Computed values

We ran B2GP-PLYP-D3(BJ)//ωB97X-D3(BJ) on the fragmentation of gaseous P(OH)₃ into P(OH)₂ and OH⁻ upon electron capture (remark: not checked against measurements) and found that its reaction threshold energy from thermochemistry at 0 K is 2.68 eV.

When gaseous C2F5CN (name: pentafluoropropionitrile) is calculated with ωB97M-V//ωB97X-D3(BJ) (remark: unsure, as CCSD(T) disagrees), the vertical IE is 13.68 eV.

When the gas-phase reaction SiMe(OH)3 → SiMe(OH)2 + OH is calculated with a collision-limit estimate on r2SCAN-D4//PBE0-D3(BJ) (remark: not checked against measurements), the log10 of an upper bound on the high-pressure rate constant in s⁻¹ at 200 °C is -41.5, the log10 of an upper bound on the high-pressure rate constant in s⁻¹ at 300 °C is -31.0 and the log10 of an upper bound on the high-pressure rate constant in s⁻¹ at 400 °C is -23.7.

We ran ωB97M-V//r2SCAN+rVV10 on atomic H adsorbed on dried amorphous SiO2, with strained, exposed Si and 1.4 free OH per nm² (coverage 0.69 per nm²) (remark: the same calculation in r2SCAN+rVV10 missed its lab check; one small patch, and a learned potential made the glass; the surface is metastable, as it has a lower form; a bond of the surface opens) and found that its E_slab+ads − E_slab − E_ads,free is -1.32 eV and its adsorption energy relative to ½ H₂ is 1.03 eV.

When N on O's site next to a vacancy of O in Si2N2O (space group Cmc21) (charge +2, spin 1/2, about Cs symmetry) is calculated with PBEsol on HSE06 geometries, the spin population summed over all N atoms is 0.96 electrons, the spin population summed over all O atoms is 0.03 electrons and the spin population summed over all Si atoms is 0.01 electrons.

When Mn solute at the (11-22)[1-100] STGB in hcp Ru (taking the place of ruthenium atoms, 1.06 solute atoms per square nanometre) is calculated with DFT (PBEsol), the manganese solute magnetic moment is 2.39 μ_B.

When O-site N in amorphous In-Zn mixed oxide ([In]:[Zn] = 5:1) (3-fold O site, pre-defect distances 1.86/1.98 Å to Zn and 2.04 Å to In) is calculated with HISS (remark: a learned potential made the glass; not checked against measurements, and a related check on crystals missed; a single hole may be bound too weakly; one site in one model), the (0/+) CTL below the CBM is 0.89 eV, the (-/0) CTL below the CBM is -0.21 eV, the (0/+) CTL above the VBM is 1.92 eV and the (-/0) CTL above the VBM is 3.02 eV.

We ran HSE06 hybrid DFT on Pt at an interstitial site (Ptᵢ) in α-SnO (space group P4/nmm) (remark: a lower state may be missing; a further charge may be stable; this method missed its lab check) and found that its only stable charge state is 0.00 e.

When the fluorine-on-oxygen substitutional defect in InGaZnO₄ (amorphous, 3 K/ps cooling) (per-site values, averaged) is calculated with r2SCAN meta-GGA (remark: a learned potential made the glass; not checked against measurements; some sites trap no further electrons; some of its traps are shallow in r2SCAN, and may ionise in a larger cell), the (-/+) CTL below the CBM is -0.91 eV.

We ran RPA+rSE@PBEsol//r2SCAN+rVV10 on H₂S on the OH/H-terminated Si₀.₅Ge₀.₅(100) surface (OH on each dimer's Si, H on its Ge, on alternate sides of the row) (coverage 0.82 × 10¹⁴ cm⁻², molecular state) (remark: not checked against measurements; one random arrangement of the alloy) and found that its E_slab+ads − E_slab − E_ads,free is -0.43 eV.

We ran CCSD(T)//PBE0-D3(BJ) on the gas-phase reaction Se(NEtMe)2 → Se(NHMe)(NEtMe) + C2H4 (remark: not checked against measurements) and found that its ΔH‡ (298 K), one step is 264.1 kJ mol⁻¹.

We ran DFT-LDA on a van der Waals stack of two oppositely oriented PtSe₂ monolayers in the AbC AcB arrangement (vertical pressure P_z = 8 GPa, site labels in bottom-up order, uppercase anions) (remark: not checked against measurements) and found that its perpendicular distance between facing atomic planes of neighbouring layers is 2.243 Å, its electrostatic potential difference (vacuum above minus vacuum below) is 152.4 mV, its wavenumber of the rigid-layer shear mode is 32.4 cm^-1, its interlayer breathing mode of rigid layers is 60.3 cm^-1 and its avg. ESP at upper-layer atoms minus avg. ESP at lower-layer atoms is 136.4 mV.

We ran transition-state theory with Eckart tunneling on ωB97M-V//ωB97X-D3(BJ) on the gas-phase ligand exchange GeH4 + SiH2Cl2 → GeH3Cl + SiH3Cl (remark: not checked against measurements) and found that its log10 of the ratio of reaction rate to collision rate at 100 °C in the high-pressure limit is -29.6, its log10 of the ratio of reaction rate to collision rate at 200 °C in the high-pressure limit is -24.0, its log10 of the ratio of reaction rate to collision rate at 300 °C in the high-pressure limit is -20.4 and its log10 of the ratio of reaction rate to collision rate at 400 °C in the high-pressure limit is -17.8.

We ran transition-state theory on r2SCAN+rVV10 on the reaction NH3(g) → NH2* + H* (dissociative adsorption; NH2 goes to the Ga adatom and H to the N rest atom) at an adatom and the nearest rest atom (bare Ga and bare N) on clean GaN(000-1)-2×2 with Ga adatoms (1.05 nm² cell) (remark: this method missed its lab check on barriers) and found that its log k (base 10, s⁻¹) referenced to the adsorbed state, T = 700 °C is 11.6, its log k (base 10, s⁻¹) referenced to the adsorbed state, T = 900 °C is 11.7 and its log k (base 10, s⁻¹) referenced to the adsorbed state, T = 1100 °C is 11.8.

We ran r2SCAN+rVV10//rev-vdW-DF2 on the loss of one O atom from adsorbed CHCO to the W(110) surface, leaving CHC* and O* (remark: the same calculation in rev-vdW-DF2 missed its lab check) and found that its E_a from the adsorbed reactant is 0.82 eV.

When an O atom (bonded to 1 Ga and 3 Zn; 2.83 Å from the defect) at an O vacancy (charge 0; the missing O was bonded to 1 Ga and 2 Zn; nearest metals Ga at 1.6 Å, Zn at 1.6 Å, Zn at 1.7 Å, Zn at 3.2 Å and Ga at 3.3 Å) in a-GaZnO (Ga:Zn = 1:5) is calculated with HSE06 on r2SCAN geometries (remark: such values missed their lab check; a learned potential made the glass), the ¹⁷O QCC (C_Q) is -1.80 MHz.

When W at an interstitial site (Wᵢ) in polar orthorhombic HfO₂ (space group Pca2₁) is calculated with r2SCAN meta-GGA (remark: the spin is unsure; a lower state may be missing), the number of unpaired spins in charge state +6 is 0.0, the number of unpaired spins in charge state +5 is 1, the number of unpaired spins in charge state +4 is 2, the number of unpaired spins in charge state +3 is 3, the number of unpaired spins in charge state +2 is 0.0 and the number of unpaired spins in charge state +1 is 1.

When the reaction La(HCOO)2* + F* + HCOOH(g) → La(HCOO)3* + HF(g) at a top La atom (originally bonded to 9 F) on (0001) LaF₃ (1.33 nm^2 surface supercell) is calculated with ωB97M-V//r2SCAN+rVV10 (remark: not checked against measurements), the reaction energy for uptake of the ligand is -0.10 eV.

We ran transition-state theory on ωB97M(2)//PBE0-D3(BJ) on the gas-phase reaction Ru(Me-amd)2(CO)2 + H2 → RuH(Me-amd)(CO)2 + HMe-amd (Me-amd: N,N'-dimethylacetamidinato) (remark: not checked against measurements; oxidative addition wasn't searched) and found that its log10(k′/s⁻¹), with k′ the pseudo-first-order rate constant at 100 Pa co-reactant and 200 °C is -7.5, its log10(k′/s⁻¹), with k′ the pseudo-first-order rate constant at 100 Pa co-reactant and 300 °C is -5.4 and its log10(k′/s⁻¹), with k′ the pseudo-first-order rate constant at 100 Pa co-reactant and 400 °C is -3.9.

We ran r2SCAN-D4/SMD//B3LYP-D4 on the aqueous cleavage of the P-O bond of [PH(O)2-OPH(O)2]²⁻ by water (in neat water with 3 additional explicit waters, associative route) (remark: this method missed its lab check; in ωB97M-V/SMD it lies below a neighboring minimum, so is no barrier from that side; continuum solvation is poor at so high a charge) and found that its ΔG‡(TS2) with respect to the separated reactants for P–O bond scission at 25 °C is 90.8 kJ mol⁻¹.

When O vacancy in the vicinity of the a-InGaZn₄O₇/a-Al₂O₃ interface (5.1 Å into the amorphous Al2O3 from interface 2, total charge +1, reaction: H in the O vacancy → the vacancy + H on a nearby anion) is calculated with HSE06 + transition-state theory with a kT/h prefactor (remark: one path at one site in one model; may include a change elsewhere in the stack; not checked against measurements), the log10(k_f/s⁻¹) with zero-point energy correction at 125 °C is -17.4, the log10(k_f/s⁻¹) with zero-point energy correction at 400 °C is -4.8, the log10(k_reverse [s⁻¹]) at 125 °C, incl. ZPE is 1.5 and the log10(k_reverse [s⁻¹]) at 400 °C, incl. ZPE is 6.4.

When the reaction In(CF3COO)2* + CF3COOH(g) → In(CF3COO)3* + H* (on O) at a top In atom (originally bonded to 5 O) on bare bixbyite In2O3(111) (1.78 nm² cell) is calculated with rev-vdW-DF2//r2SCAN+rVV10 (remark: not checked against measurements; a state may be metastable), the reaction energy for uptake of the ligand is -1.53 eV.

We ran HSE06 band edges on the r2SCAN+rVV10 line-up on a shorted capacitor of wurtzite Al0.67Sc0.33N (0001) on Pt(111) and under Ti-ended TiN(111) (8 cation planes thick, ordered alloy with zigzag chains of the rarer cation, fcc Pt and rock-salt TiN strained to fit the film, abrupt single-domain model, polarized away from the top interface) (remark: this method missed its lab check; the top electrode is strained by up to 5.6%) and found that its electron barrier height for polarization directed away from the interface is 1.04 eV, its electron SBH at the interface on the head side of the polarization vector is 2.58 eV, its p-type Schottky barrier with polarisation pointing away from the interface is 3.29 eV and its hole barrier height for polarization directed toward the interface is 1.75 eV.

When anatase TiO2 with 1 Al for Ti and 1 interstitial H in 16 formula units (lowest arrangement found, stress-free) is calculated with HSE06 on r2SCAN+rVV10 geometries (remark: the same calculation in r2SCAN+rVV10 missed its lab check; the rutile cell can't hold a distortion that may lower it; these methods wrongly put other TiO2 phases below rutile), the energy with the rutile phase taken as zero is -75.2 meV per formula unit.

When Si-O scission by OH⁻(aq) in SiF₃-OSi(CH₃)₃ (silylated oxide/low-k cluster model) (3 additional explicit H₂O, etchant at 1 mol L⁻¹, associative reaction path) is calculated with ωB97M-V/SMD//B3LYP-D4 (remark: this method missed its lab check; no saddle was found, so a constrained structure stands in for it), the E_el(TS1) − E_el(separated reactants) for Si–O bond formation with H transfer is -27.2 kJ mol⁻¹.

When the gas-phase reaction [InEt]2 → 2 InEt is calculated with a collision-limit estimate on r2SCAN-D4//PBE0-D3(BJ) (remark: not checked against measurements), the log10 of an upper bound on the high-pressure rate constant in s⁻¹ at 200 °C is 11.5 and the log10 of an upper bound on the high-pressure rate constant in s⁻¹ at 300 °C is 12.6.

When the reaction Al* + 3 F* + Hhfac(g) → AlF2(hfac)(g) + HF(g) at the added Al atom (originally bonded to 5 F) on α-AlF₃(01-12) plus one AlF₃ unit (1.92 nm^2 surface supercell) is calculated with RPBE//r2SCAN+rVV10 (remark: r2SCAN+rVV10 missed its lab check on which materials etch), the energy of the overall reaction per atom removed is 1.16 eV.

When silicon-doped monoclinic Hf₀.₅Zr₀.₅O₂, S.G. P21/c, 3.12% cation-site doping, 1.56% of O sites vacant and uncompensated (stress-free, Zr₁₆Hf₁₅SiO₆₃ SQS supercell, one configuration) is calculated with DFT-LDA (remark: not checked against measurements), the calculated bandgap energy (counting any defect levels) is 0.58 eV.

We ran r2SCAN meta-GGA on Ir on Zr's site in monoclinic ZrO2 (space group P21/c) (charge -1, atom: O with 3 Zr at 2.07 to 2.13 Å, 2.9 Å from the defect) and found that its net Bader charge on O in the ground state is -1.30 e and its defect-induced change in the Bader charge on oxygen is 0.06 e.

When Co on Ga's site in β-Ga2O3 (space group C2/m) (charge -1, spin 3/2, on the Ga site with 6 O at a mean 2.00 Å, about Cs symmetry, nucleus: O with 3 Ga at 1.84 to 2.03 Å and 1 Co at 2.09 Å, 2.09 Å from the atom with the most spin, mean of 3 alike) is calculated with HSE06 hybrid DFT, the oxygen-17 hyperfine interaction tensor eigenvalue closest to zero is -9.19 MHz, the ¹⁷O HFC principal value A_ii (second largest in magnitude) is -9.64 MHz, the largest-magnitude principal value of the ¹⁷O hyperfine tensor is -16.8 MHz and the core-polarization contribution to the ¹⁷O isotropic hyperfine coupling constant is 1.33 MHz.

When a Zn atom (bonded to 4 O at 1.93 to 2.03 Å) in amorphous Ga-Zn oxide (Ga:Zn = 1:2) (defect-free, quenched sample 1) is calculated with HSE06 on r2SCAN geometries (remark: such values missed their lab check; a learned potential made the glass), the ⁶⁷Zn quadrupole coupling C_Q (eQV_zz/h) is -15.7 MHz.

When polar orthorhombic (Pca21) HfO₂ with Ba on 3.12% of the cation sites and compensating vacancies on 1.56% of the O sites (epitaxially strained to the (001) plane of the polar phase at +3% biaxial strain, in its own lowest-energy orientation, single Hf₃₁BaO₆₃ SQS) is calculated with r2SCAN+rVV10 (remark: not checked against measurements), the total energy difference with respect to the Pca2_1 ferroelectric film is -28.7 meV per formula unit.